Simulation summary

At the ωB97M-V/SMD//B3LYP-D4 level, the intermediate in the aqueous cleavage of the In-N bond of [In(OH)3-NH2]⁻ (a cluster model of InN in an alkali) by H2O2 (keeping its O-O bond) (3 further explicit waters, etchant at 1 mol/L, a path on which the metal first binds the new group; at this point: with the bond whole and a new group other than water on the metal) shows a Wiberg index of the scissile In–N bond to the leaving group of 0.33, an IAO charge on the central In atom of 1.54 e and an intrinsic atomic orbital (IAO) charge of the departing nitrogen of -0.81 e.

At the r2SCAN level, vacancy-mediated migration of Si in Re [P63/mmc] (on Re's site, paired with a vacancy of Re) shows a Q_Bader(Si), lowest-energy state of -0.06 e, a local magnetic moment on Si in the most stable configuration of 0.0 Bohr magnetons, a ground-state relaxation volume of -6.3 Å^3 and a shortest Si-Re distance in the lowest-energy state of 2.68 angstrom.